First-principles data

the reaction W(C2H4)Cl5* → WCl5* + C2H4* on W(110)
functional: RPBE//rev-vdW-DF2
remark: the path may rise further; only an estimate, as no saddle converged
barrier height from the adsorbed reactant to the transition state: 0.08 eV

m-HfO$_2$ (111) slab in vacuum (P21/c, 6 cation layers), adsorbate-free, 2 Al substituted for Hf and 1 O removed per 49 Å² cell, Al one cation layer below the outermost
functional: LDA on r2SCAN+rVV10 geometries
remark: the same calculation in r2SCAN+rVV10 missed its lab check
ΔE$_{seg}$ vs. mid-slab site (< 0 if segregation is favored): -0.323 eV per Al

(Gd, F) co-doped rutile TiO$_2$ with 1 Gd replacing Ti and 1 F replacing O in 16 formula units, lowest-energy configuration found, relaxed to zero stress, space group Cm
functional: DD-PBE0 on r2SCAN+rVV10 geometries
remark: not checked against measurements; the rutile cell can't hold a distortion that may lower it; 4f levels left out
calculated E$_{gap}$: 3.2 eV

an antiparallel bilayer of GeI2 in AbC AcB stacking, sites lettered from the bottom, anions in capitals
functional: r2SCAN+rVV10
remark: not checked against measurements
valence band maximum with respect to the top-side vacuum level, at 0.24 of the Γ→K distance: -5.966 eV
contribution of layer 1 from the bottom to the valence band maximum: 51 %
contribution of layer 2 from the bottom to the valence band maximum: 49 %
conduction band minimum at Γ relative to the top vacuum level: -3.642 eV
CBM weight on layer 1 from the bottom: 49 %
CBM weight on layer 2 from the bottom: 51 %

alpha-quartz SiO$_2$, C-Zr pair (C$_{\mathrm{O}}$–Zr$_{\mathrm{Si}}$), +1 charge state, S = 1/2, symmetry close to C1
functional: DD-PBE0 on HSE06 geometries
remark: a lower, rearranged state exists
summed spin population Σρ(C): 0.66 electrons
summed spin population Σρ(O): 0.23 electrons
summed spin population Σρ(Si): 0.05 electrons
summed spin population Σρ(Zr): 0.06 electrons

Ge(100)-(2×1), with one H on each dimer atom, etch step (*Ge)2(*GeH)Ge• + F2(g) → (*Ge)2(*GeH)GeF + F(g) (the dangling bond taking F from F2), 1.28 nm² cell
functional: r2SCAN+rVV10
remark: its k-points omit Γ, so the gap may be too wide
calculated thin-slab energy gap before the reaction step, taking surface states into account: 0.75 eV

a-In–Ga–Zn–O with cation ratio In:Ga:Zn = 3:1:1, O atom (bonded to 2 In and 2 Zn at 1.95 to 2.39 Å), undefected host, quenched structure no. 8
functional: r2SCAN with semicore states
remark: such values missed their lab check; a learned potential made the glass; the sign means little, as η is near 1
C_Q(¹⁷O): 3.47 MHz

gas-phase ligand exchange Rh(acac)(cod) + Al(CH3)2Cl → Rh(cod)Cl + Al(acac)(CH3)2, acac: acetylacetonate, cod: 1,5-cyclooctadiene
functional: ωB97X-D3(BJ)
S(TS) − ΣS(isolated starting reactants) at 298 K and 1 bar for step 1 of 2 on the singlet path: -213.1 J/(mol K)
ZPE correction to the TS enthalpy relative to the isolated reactants (singlet surface, step 1 of 2): 5.4 kJ mol⁻¹